DFT results

[HSE06] SrTaH7 (space group P2_1/m, #11), at 6 GPa: computed band gap = 2.16 eV
[SevenNet-0 (machine-learned potential)] ScCu3O6 (space group Cmmm), -1% uniaxial strain along [010]: volume = 10.4 Å³/atom
[r2SCAN+rVV10] FeGeO2 (space group P4/nmm, #129) (remark: not the ground state): density = 4.817 g/cm³, mean distance to the nearest neighbour = 2.003 Å, lattice constant a = 3.764 Å, lattice constant c = 7.811 Å, mean distance from the Fe site to its 4 nearest neighbours = 1.966 Å
[HSE06+D3(BJ)] Hf3SnS7Se (space group P3m1, #156): computed smallest direct gap = 2.188 eV
[PET-OMat-S (machine-learned potential)] CoNi4 (space group Immm, #71) (remark: without LO-TO splitting): highest zone-center phonon frequency = 270 cm-1
[HSE06] Sr2SnH8 (space group C2/m, #12), +1% biaxial strain in the (001) plane: volume = 14.9 Å³/atom
[PBEsol] copper(II) oxide (space group R3m, #160): reflectance at 589 nm = 41.09 %, refractive index at 589 nm = 1.149, extinction coefficient at 589 nm = 1.784, refractive index at 193 nm = 1.684, extinction coefficient at 193 nm = 0.608; vs measured: CuO (C2/c): refractive index = 2.7 (at 632.8 nm)
[N12-SX] Ca3SnF2 (space group Cmcm, #63), at 1 GPa: computed band gap = 1.37 eV
[HSE06+D3] monosilane (space group I-43m, #217), -0.8% biaxial strain in the (111) plane (remark: doubtful): hole mass (harmonic mean over directions) = 1.396 m_e
[CHGNet 0.3.0 (machine-learned potential)] Rh5Al3 (space group Cmmm), +2% biaxial strain in the (010) plane: energy relative to the unstrained cell = 6.622 meV/atom, mean in-plane stress, positive in tension = 3.827 GPa
[rVV10] vanadium ditelluride (space group P-3m1, #164): density of states within about 0.2 eV of the Fermi level = 0.879 states/eV per atom, mean Fermi velocity = 1.855 10⁵ m/s, spin polarisation near the Fermi level = 74.26 %, largest spin moment on one atom = 1.356 μB
[HSE06] Au2CdSiTe4 (space group I-42m): mean electron effective mass = 0.04 m_e